DFT results

| compound | space group | functional | color coordinate L* | a* | colour coordinate b* | CIE 1976 a,b chroma |
|---|---|---|---|---|---|---|
| La4Y3ScTe8 | R-3m, rhombohedral | r2SCAN+rVV10 | 52 | 17 | 16 | 24 |
| PtCu5Ga2 | Pbam | DFT-r2SCAN | 82 | 0.00 | 5 | 5 |
| LaNiO3 | Pm-3m, cubic | r2SCAN+U | 42 | 5 | -9 | 11 |
| MgTiZn6 | P4/mmm, tetragonal | DFT-r2SCAN | 82 | -2 | -2 | 3 |
| HfTaMo2 | P4/mmm, tetragonal | DFT-r2SCAN | 74 | 6 | 3 | 7 |
| TaNbCSe2 | P3m1 | r2SCAN+rVV10 | 66 | 7 | -2 | 7 |
| NbVCP | P-6m2, hexagonal | DFT-r2SCAN | 76 | 2 | 1 | 3 |
| RuRh2Al8 | Immm, orthorhombic | DFT-r2SCAN | 71 | -1 | -5 | 5 |
| YOs2Si2 | I4/mmm, tetragonal | DFT-r2SCAN | 67 | 3 | 0.00 | 3 |
| SbTe5 | P2/m, monoclinic | r2SCAN+rVV10 | 92 | 0.00 | 1 | 1 |
| Sc5HfCu6 | Cmmm, orthorhombic | DFT-r2SCAN | 69 | 4 | 10 | 11 |
| Ba2In7Ga | P-4m2, tetragonal | DFT-r2SCAN | 82 | 1 | -4 | 4 |